Computed values

## α-cristobalite SiO2(101) surface with 4.9 single silanol groups per nm², band of the O-H stretch of OH bonded to Hf (the higher in wavenumber of 2 such; one mode per cell) at the reacting site before the step O-HfCl(OH)2* + H2O → O-Hf(OH)3* + HCl (earlier: HfCl4 binds at O-H and loses Cl as HCl, then H2O replaces the grafted group's Cl with OH, releasing HCl (twice)), 1.6 nm² cell
r2SCAN+rVV10 results
remark: not checked against measurements
infrared intensity per cell for polarization perpendicular to the surface: 4.7 km/mol